Simulation summary

crystal & system & method & remark & result \\
\hline
bare W(110) & reaction Hf(NMe2)4 → Hf(NMe2)3* + NMe2* (Hf(NMe2)4 = tetrakis(dimethylamido)hafnium) at a full inhibitor layer of ethanol (bound by EtOH → C2H5O* + ½ H2; 6.7 per nm²), 1.48 nm² cell, gas at 10 Pa & transition-state theory on rev-vdW-DF2//r2SCAN+rVV10 & not checked against measurements; a higher saddle may lie on the way; a product has no bond to the surface, and might desorb; the inhibitors move aside, over an unknown barrier; the product can fall back, so it assumes a further step that takes 1 s; with estimated vibrations & log10 of the site-normalised net rate (s⁻¹) at 150 °C, parallel reactions not considered -48.6; log10 of the site-normalised net rate (s⁻¹) at 250 °C, parallel reactions not considered -41.2; log10 of the site-normalised net rate (s⁻¹) at 350 °C, parallel reactions not considered -37.6 \\
(101)-oriented α-cristobalite SiO$_2$ with single ≡Si–OH groups at a surface concentration of 4.9 nm⁻² & reaction aniline → NHPh* + H* (by N-H scission, opening one of the surface's Si-O bonds), 1.63 nm² slab cell, gas phase at 10 Pa & transition-state theory on r2SCAN+rVV10 & this method missed its lab check on sticking probabilities; the product can fall back, so it assumes a further step that takes 1 s; with estimated vibrations & log10 of the site-normalised net rate (s⁻¹) at 150 °C, parallel reactions not considered -22.4; log10 of the site-normalised net rate (s⁻¹) at 250 °C, parallel reactions not considered -20.9; log10 of the site-normalised net rate (s⁻¹) at 350 °C, parallel reactions not considered -19.9; log10 of the site-normalised net rate (s⁻¹) at 450 °C, parallel reactions not considered -19.1 \\
pristine (100) surface of TiN & reaction [CH3O]* + Ru(EtCp)2 → EtCp* + [CH3O]Ru(EtCp) (Ru(EtCp)2 = bis(ethylcyclopentadienyl)ruthenium) at a full inhibitor layer of trimethoxy(phenyl)silane (bound by SiPh(OMe)3 → SiC8H11O2* + CH3O*; 1.1 per nm²), 1.78 nm² slab cell, gas phase at 10 Pa & transition-state theory on rev-vdW-DF2//r2SCAN+rVV10 & not checked against measurements; no saddle was found; the products lie above the transition state; with estimated vibrations & log10 of the site-normalised net rate (s⁻¹) at 150 °C, parallel reactions not considered -38.6; log10 of the site-normalised net rate (s⁻¹) at 250 °C, parallel reactions not considered -30.6; log10 of the site-normalised net rate (s⁻¹) at 350 °C, parallel reactions not considered -25.2 \\
pristine Ru(0001) & reaction Ta(NMe2)5 → Ta(NMe2)4* + NMe2* (Ta(NMe2)5 = pentakis(dimethylamido)tantalum), 1.01 nm² slab cell, gas phase at 10 Pa & transition-state theory on optB88-vdW//r2SCAN+rVV10 & r2SCAN+rVV10 missed its lab check on sticking probabilities; crowded by its periodic images & log10 of the site-normalised net rate (s⁻¹) at 150 °C, parallel reactions not considered 4.1; log10 of the site-normalised net rate (s⁻¹) at 250 °C, parallel reactions not considered 4.1; log10 of the site-normalised net rate (s⁻¹) at 350 °C, parallel reactions not considered 2.0; log10 of the site-normalised net rate (s⁻¹) at 450 °C, parallel reactions not considered -0.8 \\
amorphous Al2O3 with 7.2 OH per nm² & reaction Mo(CO)6 → Mo(CO)5* + CO at a full inhibitor layer of bis(dimethylamino)dimethylsilane (bound by SiMe2(NMe2)2 + H* → SiC4H12N* + C2H7N; 1.8 per nm²), 1.11 nm² cell, gas at 10 Pa & transition-state theory on ωB97M-V//r2SCAN+rVV10 & not checked against measurements; one patch of a glass that a learned potential made; the slab has a lower form; with estimated vibrations & log10 of the site-normalised net rate (s⁻¹) at 150 °C, parallel reactions not considered -12.4; log10 of the site-normalised net rate (s⁻¹) at 250 °C, parallel reactions not considered -10.2; log10 of the site-normalised net rate (s⁻¹) at 350 °C, parallel reactions not considered -8.7 \\
bare Cu(111) & reaction Hf(NEtMe)4 → Hf(NEtMe)3* + NEtMe* (Hf(NEtMe)4 = tetrakis(ethylmethylamido)hafnium) at a full inhibitor layer of ethanol (bound by EtOH → C2H5O* + ½ H2; 4.7 per nm²), less one molecule per cell,, 1.48 nm² cell, gas at 10 Pa & transition-state theory on r2SCAN+rVV10 & not checked against measurements; a product has no bond to the surface, and might desorb; from a constrained structure, not a true saddle; includes a rearrangement of the surface; the inhibitors move aside, over an unknown barrier; the product can fall back, so it assumes a further step that takes 1 s; with estimated vibrations & log10 of the site-normalised net rate (s⁻¹) at 150 °C, parallel reactions not considered -3.0; log10 of the site-normalised net rate (s⁻¹) at 250 °C, parallel reactions not considered -5.3; log10 of the site-normalised net rate (s⁻¹) at 350 °C, parallel reactions not considered -7.1 \\
pristine Mo(110) & reaction MoOCl4 → MoOCl3* + Cl* at a full inhibitor layer of butanethiol (bound by BuSH → C4H9S* + ½ H2; 5.9 per nm²), less one molecule per cell,, 1.54 nm² slab cell, gas phase at 10 Pa & transition-state theory on r2SCAN+rVV10 & not checked against measurements; an unconfirmed saddle; the inhibitors move aside, over an unknown barrier; the product can fall back, so it assumes a further step that takes 1 s; with estimated vibrations & log10 of the site-normalised net rate (s⁻¹) at 250 °C, parallel reactions not considered -0.8; log10 of the site-normalised net rate (s⁻¹) at 400 °C, parallel reactions not considered -0.6; log10 of the site-normalised net rate (s⁻¹) at 550 °C, parallel reactions not considered -0.5 \\
a-Ta$_2$O$_5$ (4.7 OH/nm²) & reaction HfCpCl3 → Hf(C5H5)Cl2* + Cl* (HfCpCl3 = trichloro(cyclopentadienyl)hafnium), 1.27 nm² slab cell, gas phase at 10 Pa & transition-state theory on rev-vdW-DF2//r2SCAN+rVV10 & this method missed its lab check on sticking probabilities; includes a surface proton's move; one patch of a glass that a learned potential made; the product can fall back, so it assumes a further step that takes 1 s; the saddle may be that of another motion; the slab has a lower form & log10 of the site-normalised net rate (s⁻¹) at 150 °C, parallel reactions not considered -3.8; log10 of the site-normalised net rate (s⁻¹) at 250 °C, parallel reactions not considered -3.0; log10 of the site-normalised net rate (s⁻¹) at 350 °C, parallel reactions not considered -3.5; log10 of the site-normalised net rate (s⁻¹) at 450 °C, parallel reactions not considered -4.9 \\
amorphous HfO2 with 6.7 OH per nm² & reaction O-H* + HfCp2Cl2 → O-Hf(C5H5)Cl2* + CpH (HfCp2Cl2 = dichlorobis(cyclopentadienyl)hafnium) at a full inhibitor layer of (dimethylamino)trimethylsilane (bound by SiMe3(NMe2) + H* → SiC3H9* + C2H7N; 2.5 per nm²), 1.19 nm² cell, gas at 10 Pa & transition-state theory on r2SCAN+rVV10 & not checked against measurements; from a constrained structure, not a true saddle; one patch of a glass that a learned potential made; other bonds change too; with estimated vibrations & log10 of the site-normalised net rate (s⁻¹) at 150 °C, parallel reactions not considered -27.4; log10 of the site-normalised net rate (s⁻¹) at 250 °C, parallel reactions not considered -22.6; log10 of the site-normalised net rate (s⁻¹) at 350 °C, parallel reactions not considered -19.3 \\
amorphous Si3N4 with 4.3 NH2 and 4.3 NH per nm², carrying the product of Ru(tmm)(CO)3 → Ru(tmm)(CO)2* + CO & reaction Ru(tmm)(CO)2* + H2 → Ru(tmm)(CO)(H2)* + CO, 1.16 nm² cell, gas at 10 Pa & transition-state theory on HSE06-D3(BJ)//r2SCAN+rVV10 & not checked against measurements; a lower path may exist; its edge-sharing tetrahedra may be unusually reactive; one patch of a glass that a learned potential made; the slab has a lower form; with estimated vibrations & log10 of the site-normalised net rate (s⁻¹) at 150 °C, parallel reactions not considered -18.3; log10 of the site-normalised net rate (s⁻¹) at 250 °C, parallel reactions not considered -14.0; log10 of the site-normalised net rate (s⁻¹) at 350 °C, parallel reactions not considered -11.2; log10 of the site-normalised net rate (s⁻¹) at 450 °C, parallel reactions not considered -9.1 \\
amorphous TiO2 with 4.1 OH per nm² & reaction Ru(tmm)(CO)3 → Ru(tmm)(CO)2* + CO (Ru(tmm)(CO)3 = tricarbonyl(trimethylenemethane)ruthenium) at a full inhibitor layer of acetylacetone (enol) (bound by Hacac + OH* → C5H7O2* + H2O; 2.0 per nm²), 1.46 nm² cell, gas at 10 Pa & transition-state theory on rev-vdW-DF2//r2SCAN+rVV10 & not checked against measurements; an unconfirmed saddle; one patch of a glass that a learned potential made; with estimated vibrations & log10 of the site-normalised net rate (s⁻¹) at 150 °C, parallel reactions not considered -18.6; log10 of the site-normalised net rate (s⁻¹) at 250 °C, parallel reactions not considered -15.2; log10 of the site-normalised net rate (s⁻¹) at 350 °C, parallel reactions not considered -12.9 \\